Calculated properties

Within PBE, a nanosheet of AsSbSeTe2 is found to have a hole effective mass (harmonic mean over directions) of 0.339 mₑ.
Au2LiNaGe2 (space group Imm2) was studied in PBEsol, where its average volume per atom equals 19 Å³ per atom.